DFT results

Within PBEsol at r2SCAN's lattice, Fe on Ga's site next to interstitial N in wurtzite GaN in P63mc (charge 0, Cs symmetry) is found to have a d(N–N) at the defect of 1.327 Å.
N_{i}-Sc_{Al} in wurtzite AlN (defect charge +2, near-Cs geometry, strictly C1) was studied in r²SCAN, where its d(N–N) at the defect equals 1.188 Å and its total spin moment m_spin equals 1 μB.